Within r²SCAN, Ba2Ni3F10 [C2/m, no. 12] is found to have a highest spin moment of any atom of 1.760 Bohr magnetons.
Within GGA-PBE, Sr2HfMnO6 [P4/mmm, no. 123] (at a pressure of 20 GPa) (remark: not the ground state) is found to have a highest spin moment of any atom of 2.262 Bohr magnetons.
Within GGA-PBE, KGdSeTe [R3m, no. 160] ((0001) plane strained biaxially by +2.25%, remaining dimensions unchanged) is found to have a highest spin moment of any atom of 6.759 Bohr magnetons, a strain energy of 7.405 meV per atom and a mean biaxial stress (tension positive) of 1.585 GPa.
VWN2Se2 [P4/mmm, no. 123] (ε_biax = -1.5% in the (001) plane) was studied in GGA-PBE, where its highest spin moment of any atom equals 0.791 Bohr magnetons.
FeV2O5 [Cmcm, no. 63] was studied in PBE+U, where its highest spin moment of any atom equals 3.720 Bohr magnetons.
Ruddlesden–Popper Sr2FeO3F (ε_biax = +0.5% in the (001) plane) was studied in HSE, where its highest spin moment of any atom equals 4.172 Bohr magnetons.
CrB2O4F [P32, no. 145] was studied in r²SCAN, where its highest spin moment of any atom equals 2.920 Bohr magnetons.
Within RPBE, LaCeCu2Sn2 [P-6m2, no. 187] is found to have a highest spin moment of any atom of 0.703 Bohr magnetons.
Na2CoCrF7 [C2/m, no. 12] was studied in r²SCAN, where its highest spin moment of any atom equals 2.900 Bohr magnetons.
Within PBE+U, SrInCoO4 [P-6, no. 174] is found to have a highest spin moment of any atom of 3.060 Bohr magnetons.
Cu2V3TaO8 [R-3m, no. 166] was studied in r²SCAN, where its highest spin moment of any atom equals 1.880 Bohr magnetons.
Within PBE+U, MgFeB3O7 [Cmme] is found to have a highest spin moment of any atom of 4.300 Bohr magnetons.